Simulation summary

Task: estimate the r²SCAN+rVV10 result for one Xe atom in carbon-doped oxide (SiCOH) with two CH3 for every three Si (amorphous Si27C18O45H54 model) (at one cell's lowest site, centred 2.93 Å from the nearest atom of the undisturbed glass, closest contact Xe to H 3.07 Å) (remark: not checked against measurements; the glass is a bond-switching model).
Answer: insertion energy (from the gas phase, negative when bound) -0.26 eV and zero-point energy (ZPE) contribution to the energy of solution 0.01 eV

Q: What does HSE06-D3(BJ)//r²SCAN+rVV10 give for the reaction N-H* + Ru(EtCp)2 → N-Ru(EtCp)* + EtCpH (Ru(EtCp)2 = bis(ethylcyclopentadienyl)ruthenium) at a full inhibitor layer of butylamine (bound by BuNH2 → C4H11N*; 1.7 per nm²), less one molecule per cell, on amorphous Si3N4 surface with 4.3 NH2 nm⁻² and 4.3 NH nm⁻² (1.16 nm² cell) (remark: not checked against measurements; its edge-sharing tetrahedra may be unusually reactive; one patch of a glass that a learned potential made; the separated products may be too high; the slab has a lower form)?
A: The net reaction energy with reactants and products at infinite separation is 1.49 eV.

Task: estimate the r²SCAN + Kubo-Greenwood on PBEsol geometries result for randomly placed O atoms on N sites in dimolybdenum nitride (Mo2N) (I41/amd, #141) (6.2 per 100 lattice sites, or 19% of the N sites, atoms at rest, averaged over directions) (remark: not checked against measurements; the perfect host distorts too; even the perfect host changes shape in PBEsol, so it may not keep this structure).
Answer: residual resistivity ρ0 51.8 uOhm cm and residual resistivity per unit defect concentration 8.3 μΩ cm per % of sites

Task: estimate the ωB97M-V//PBE0-D3(BJ) result for the gas-phase reaction InFCl2 → InFCl + Cl (remark: not checked against measurements).
Answer: BDE at 298 K 358.9 kJ/mol, reaction free energy at 298 K and 1 bar 318 kJ/mol, reaction free energy at 500 K and 1 bar 290 kJ/mol and reaction free energy at 700 K and 1 bar 262 kJ/mol

Q: What does r2SCAN meta-GGA give for a Ga atom (bonded to 4 O; 3.74 Å from the defect) at an O vacancy (charge 0; the missing O was bonded to 2 Ga and 1 Zn; nearest metals Zn at 1.6 Å, Ga at 1.6 Å, Ga at 2.7 Å, Zn at 3.7 Å and Ga at 3.7 Å) in amorphous Ga-Zn mixed oxide with a molar Ga-to-Zn ratio of 1:1 (remark: such values missed their lab check; a learned potential made the glass)?
A: The nuclear quadrupole coupling constant C_Q of ⁷¹Ga is -15.7 MHz and the quadrupolar asymmetry parameter ηQ is 0.36.

Q: What does rev-vdW-DF2 give for the dissociation of adsorbed Hf(NH)I2 into adsorbed HfNI2 and H on the Hf/N-terminated HfN(100) surface (remark: this method puts whole depositions too far uphill; the program warned about an electronic state)?
A: The reaction energy with each species adsorbed separately is 0.03 eV.

Q: What does r2SCAN meta-GGA give for a Ga atom (bonded to 5 O; to 4 O without the defect; 2.68 Å from the defect) at an O vacancy (charge +2; the missing O was bonded to 1 In, 1 Ga and 2 Zn; nearest metals Zn at 1.8 Å, In at 2.1 Å, Zn at 2.5 Å, Ga at 2.7 Å and Zn at 3.1 Å) in a-In–Ga–Zn–O with cation ratio In:Ga:Zn = 2:1:3 (remark: not checked against measurements; a learned potential made the glass; includes a lasting rearrangement of the glass; without the cell's charged background, about 0.2 eV higher per unit of positive charge; with the core hole its sign may differ)?
A: The initial-state Ga 1s core-level shift (CLS) from the mean Ga binding energy in the defect-free film is 0.30 eV and the initial-state contribution to the Ga 1s binding energy shift, referenced to the same atom with no defect present is 0.17 eV.

Q: What does PBEsol on r²SCAN geometries give for an extra Rh atom in amorphous W4N (relaxed from the largest voids, mean over sites) (remark: not checked against measurements; a learned potential made the glass)?
A: The dissolution energy relative to bulk Rh is 0.33 eV.

Q: What does PBE0-D3(BJ)//ωB97X-D3(BJ) give for dissociative ionization of gaseous SbOF2 into SbOF + F⁺ + 2 e⁻ by electron impact (remark: not checked against measurements)?
A: The 0 K thermochemical threshold energy is 20.48 eV.

Q: What does vdW-DF2 give for HNEtMe adsorbed on Ru(0001), with a quarter layer of O in hcp hollows (2×2) (coverage 0.99 per nm², intact)?
A: The min. d(N–Ru), adsorbate N to surface Ru is 2.42 Å.

Task: estimate the r²SCAN with HSE06 band edges result for interstitial Mn in monoclinic HfO2 (P21/c) (remark: a lower state may be missing; less sure for a partly filled d or f shell; a charge may not be stable; the host's gap may be too narrow).
Answer: transition level ε(+1/0) measured from the VBM 4.67 eV, transition level ε(+1/0) measured down from the CBM 1.01 eV, transition level ε(0/-1) measured from the VBM 4.69 eV and transition level ε(0/-1) measured down from the CBM 0.99 eV

Task: estimate the HISS result for an O vacancy in amorphous In-Ga-Zn oxide (In:Ga:Zn = 1:2:1) (171-atom sample no. 6) (remark: a learned potential made the glass; not checked against measurements).
Answer: macroscopic migration barrier, highest saddle on the easiest long-range path minus deepest-site energy, q = +2 1.61 eV

Task: estimate the r2SCAN meta-GGA result for Ni on Ta's site at the coherent twin boundary on (112) in Ta (Im-3m) (after sliding sideways from the ideal structure).
Answer: Bader charge on Ni at the site closest to the fault plane -0.91 e, d_min(Ni–X) at the site nearest the fault plane, X = any neighboring atom 2.748 Å, Bader charge of Ni far from the fault -0.93 e, nearest-neighbor distance of Ni far from the fault 2.809 Å and relaxation volume at a bulk-like site far from the fault plane -7.2 Å3

Q: What does r2SCAN meta-GGA give for Ge (Fd-3m) doped with 0.463 at.% substitutional In (2.0×10²⁰ cm⁻³) (periodic array of neutral dopants, at the undoped r2SCAN lattice, conduction band edge taken at L) (remark: the same calculation in HSE06 missed its lab check)?
A: The relative spin-orbit correction to the hole conductivity mass (host bands held rigid, equal hole density) is 19 %.

Q: What does PBE0-D3(BJ)//ωB97X-D3(BJ) give for the gas-phase dissociative electron attachment e⁻ + 2-C4F8 → CF3CFCCF3⁻ + F (parent molecule: (E)-octafluoro-2-butene) (remark: not checked against measurements)?
A: The 0 K thermochemical threshold energy is 1.85 eV.

Q: What does r²SCAN (VASP) give for Ge on Si's site at the coherent twin boundary on (111) in silicon (Si) (Fd-3m, #227) (charge 0) (remark: not checked against measurements)?
A: The ΔE_seg (site adjacent to the fault plane, nearest position, negative = segregation favored) is -0.015 eV.

Q: What does r²SCAN + harmonic transition-state theory give for one additional N atom incorporated in an amorphous Ta2N matrix (mean over cells, no tunneling) (remark: not checked against measurements; exchange with the host's own atoms wasn't searched, and may be easier; for H in metallic glasses such barriers are mostly above the measured ones; a learned potential made the glass; may be off by several orders of magnitude)?
A: The base-10 logarithm of the diffusivity in m²/s at 25 °C is -42.7, the base-10 logarithm of the diffusivity in m²/s at 100 °C is -35.4 and the base-10 logarithm of the diffusivity in m²/s at 400 °C is -22.5.

Q: What does transition-state theory on r²SCAN+rVV10 give for one NO molecule in Si4O5N2 (amorphous) (remark: not checked against measurements; a learned potential made the glass; the search can miss sites where the gas takes an electron or reacts; uncertain by an order of magnitude or more; a real film may be far more permeable)?
A: The log₁₀[P/(mol m⁻¹ s⁻¹ Pa⁻¹)] for the dilute gas at 25 °C, 5-cell median is -37.4, the log₁₀[P/(mol m⁻¹ s⁻¹ Pa⁻¹)] for the dilute gas at 200 °C, 5-cell median is -29.3, the log₁₀[P/(mol m⁻¹ s⁻¹ Pa⁻¹)] for the dilute gas at 400 °C, 5-cell median is -25.2 and the log₁₀[P/(mol m⁻¹ s⁻¹ Pa⁻¹)] for the dilute gas at 900 °C, 5-cell median is -20.9.

Q: What does B2GP-PLYP-D3(BJ)//ωB97X-D3(BJ) give for the gas-phase dissociation TiCp2Me → TiCp2 + CH3 (remark: not checked against measurements)?
A: The D_0 is 2.17 eV.

Q: What does a collision-limit estimate on ωB97M-V//PBE0-D3(BJ) give for the gas-phase reaction [InHMe2]2 → 2 InHMe2 (remark: not checked against measurements)?
A: The log10(k∞,max/s⁻¹) at 200 °C is 9.2, the log10(k∞,max/s⁻¹) at 300 °C is 11.0 and the log10(k∞,max/s⁻¹) at 400 °C is 12.3.

Task: estimate the r2SCAN meta-GGA result for ZnO (space group P63mc) doped with 2.6×10²¹ cm⁻³ Lu (6.25% of the Zn sublattice) (periodic array of neutral dopants, at the undoped r2SCAN lattice) (remark: the same calculation in HSE06 missed its lab check).
Answer: change in the electron optical mass on including SOC (rigid bands of the undoped host filled with as many electrons) 0.0 %

Q: What does HSE06 hybrid DFT give for a Si atom (bonded to 4 C at 1.88 to 1.89 Å; 6.4 Å into the 4H-SiC from the interface at the C face (000-1) of 4H-SiC) in a stack of SiO2 on the polar faces of 4H-SiC (remark: one small model of the interface)?
A: The IAO partial charge on Si in the ground state is 1.06 e.

Q: What does DD-RSH-CAM give for a magnesium dopant on a zirconium site (MgZr) in ferroelectric orthorhombic zirconia?
A: The transition level ε(0/-2) measured from the VBM is 2.11 eV and the transition level ε(0/-2) measured down from the CBM is 4.36 eV.

Task: estimate the r2SCAN meta-GGA result for the intrinsic stacking fault on (111) in zinc selenide (ZnSe) (F-43m, #216) (with 10×10²⁰ free holes per cm³).
Answer: expansion normal to the fault plane 0.026 Å

Q: What does r2SCAN meta-GGA give for W_Ga near the a-Al2O3/a-InGa3Zn2O8 interface (0.6 Å into the amorphous InGa3Zn2O8 from interface 1) (remark: one site in one model; one charge is only metastable; the glass itself may hold the carrier; includes a wider rearrangement of the stack; the same calculation in HSE06 missed its lab check)?
A: The E(+3/+2) − EV, with EV of amorphous InGa3Zn2O8 is 2.66 eV, the E(+3/+1) − EV, with EV of amorphous InGa3Zn2O8 is 2.42 eV and the E(+2/+1) − EV, with EV of amorphous InGa3Zn2O8 is 2.17 eV.

Task: estimate the rev-vdW-DF2 result for CH3CH* → CH3* + CH* on Rh(211) (remark: this method missed its lab check).
Answer: Ea from the adsorbed reactant 0.89 eV

Task: estimate the harmonic transition-state theory on rev-vdW-DF2 result for the reaction SiCl2OCH(CH2N(CH3)2)(CH3)* → SiClOCH(CH2N(CH3)2)(CH3)* + Cl* on Ni/Si-terminated NiSi(010) (axes b < a < c) (remark: this method missed its lab check on barriers; the surface itself rearranges).
Answer: log10 of the forward rate coefficient in s⁻¹ at 200 °C 6.8, log10 of the forward rate coefficient in s⁻¹ at 300 °C 7.9, log10 of the forward rate coefficient in s⁻¹ at 400 °C 8.7 and log10 of the reverse rate constant in s⁻¹ at 300 °C, per site at unit coverages 6.1

Task: estimate the r²SCAN+rVV10//rev-vdW-DF2 result for the sublimation Ga3(CH4N)3H6(s) → Ga3(CH4N)3H6(g) (CH4N has SMILES C[NH-]) (molecular crystal, space group Pna21, 4 formula units per primitive cell) (remark: the same calculation in rev-vdW-DF2 missed its lab check on differences between like compounds).
Answer: sublimation energy excluding zero-point and thermal contributions 102.3 kJ/mol and Δ_subH at 298 K (approximated by static Δ_subE − 2RT) 97.3 kJ/mol

Q: What does r²SCAN+rVV10 give for the etch step *NbBr3 + *Br → NbBr4(g) (the Nb is an adatom, and takes Br from the terrace) on Nb(110) + 0.8 Br nm⁻² (terrace) (1.23 nm² cell) (remark: the saddle may be that of another motion)?
A: The TS Bader partial charge on the reacting Br atom is -0.67 e.

Task: estimate the ωB97X-D3(BJ) result for gaseous ZrCl4(AsH3)⁻ (doublet, anion of: (arsine)tetrachlorozirconium).
Answer: maximum bond angle θ(Cl-Zr-Cl) 135 °

Task: estimate the rev-vdW-DF2 result for HF on the Si-terminated IrSi(011) surface (axes b < a < c) (remark: this method missed its lab check on binding energies).
Answer: ΔG_ads (harmonic approximation, 200 °C, 10 Pa) 0.62 eV, ΔG_ads (harmonic approximation, 300 °C, 10 Pa) 0.81 eV and ΔG_ads (harmonic approximation, 400 °C, 10 Pa) 1.00 eV

Task: estimate the HSE06 on r²SCAN geometries result for an O atom (bonded to 2 In and 1 Zn; 3.57 Å from the defect) at interstitial H (charge -1; as H on metal; nearest metals Zn at 1.6 Å, In at 2.1 Å, Ga at 2.7 Å, Zn at 2.8 Å and In at 3.2 Å) in amorphous In-Ga-Zn oxide (In:Ga:Zn = 2:1:1) (remark: such values missed their lab check; a learned potential made the glass; usually not the lowest form at this charge).
Answer: C_Q(¹⁷O) 2.69 MHz